Simulation summary

| formula | symmetry | functional | remark | energy of the lowest non-ferromagnetic order relative to the ferromagnetic state [meV per magnetic atom] |
|---|---|---|---|---|
| SnMnO₄ | P2/c | r2SCAN+rVV10 | - | -4 |
| Li₄Fe₅P₆O₂₄ | P1̄ | r2SCAN+U | the magnetic order is undecided | -12.7 |
| TiFe₃O₆ | P1 | r2SCAN+U | - | -83 |
| CoF₃ | P4₂/mnm | r2SCAN+U | - | -83 |
| RuFe₂Cl₆ | C2/m | r2SCAN+rVV10 | - | -1.7 |
| CdI2-type MnO₂ | - | r2SCAN+rVV10 | - | -1 |
| FeReTi₂ | Fm3̄m | DFT-r2SCAN | - | 65 |
| ReTiSr₂O₆ | I4/m | DFT-r2SCAN | - | -207 |
| Co2As2O7 | P-31m | r2SCAN+U | - | -5 |
| ScFeSbO₆ | P312 | DFT-PBE | - | 2 |
| V₂O₂F | C2/m | r2SCAN+rVV10 | - | -137 |
| Li3Mn2NiP3 | P4/nmm | DFT-r2SCAN | - | -562 |